Computed values

Within r2SCAN with HSE06's shift, amorphous Ge44Si14Te24Se18 (remark: a learned potential made the glass) is found to have an index of refraction at 1550 nm of 4.023.
Within r2SCAN with HSE06's shift, a-Ge27Sb40Se33 (remark: a learned potential made the glass) is found to have an index of refraction at 1550 nm of 4.588.
Within r2SCAN with HSE06's shift, a-As39Sb26Se35 (remark: a learned potential made the glass) is found to have an index of refraction at 1550 nm of 3.854.
a-Ge15As35Se50 was studied in r2SCAN with HSE06's shift (remark: a learned potential made the glass), where its index of refraction at 1550 nm equals 2.897.